First-principles data

compound & system & method & remark & binding energy of the solute–V_W pair at neighbouring sites (positive = bound) [eV] \\
\hline
Al on W's site in amorphous W64B20N16 & mean over sites & PBEsol on r2SCAN geometries & not checked against measurements; a learned potential made the glass; only 2 sites gave a value; sites were chosen for an easy hop of the host's atom & 0.09 \\